Calculated properties

| compound | space group | case | method | result |
|---|---|---|---|---|
| potassium sodium lanthanum fluoride (K2NaLaF6) | #14 | - | r2SCAN | electric field gradient Vzz at K -1.45 ×10²¹ V/m²; potassium electric field gradient (EFG) asymmetry parameter 0.79; absolute value of eQV_zz/h at the potassium nucleus 2.12 MHz; highest ν_NQR(K) 1.16 MHz; electric field gradient Vzz at Na 0.21 ×10²¹ V/m²; sodium electric field gradient (EFG) asymmetry parameter 0.93 |
| barium zinc gallium silicide (BaZnGa2Si) | #44 | - | r2SCAN | R at λ = 450 nm 61 %; R at λ = 550 nm 54 %; R at λ = 633 nm 52 %; R at λ = 650 nm 52 % |
| radium gadolinium molybdenum oxide (Ra3Gd2MoO9) | #164 | - | HSE06 | computed bandgap energy 3.12 eV |
| niobium iron ruthenium arsenide (Nb2FeRuAs2) | #6 | 57Fe Mössbauer spectroscopy | r2SCAN | mean IS (rel. to alpha-iron) 0.04 mm/s |
| RaNbF6 | C2/m | - | r2SCAN | dNN(Nb–F) 1.97 Å; dNN(Ra–F) 2.83 Å |
| MoPd5Pt2 | Pbam | - | r2SCAN | molybdenum 4d occupation number per atom 5.0; EF-referenced center of mass of the occupied Mo 4d partial DOS -3.33 eV; palladium 4d occupation number per atom 9.2; EF-referenced center of mass of the occupied Pd 4d partial DOS -2.98 eV; platinum 5d occupation number per atom 8.9; EF-referenced center of mass of the occupied Pt 5d partial DOS -3.47 eV |
| gallium uranium fluoride (GaUF6) | #225 | - | HSE06 | computed bandgap energy 3.52 eV |
| SrAu2GeSe4 | #23 | - | r²SCAN+rVV10 | Se 4p-band center vs. VBM (occupied states) -3.41 eV |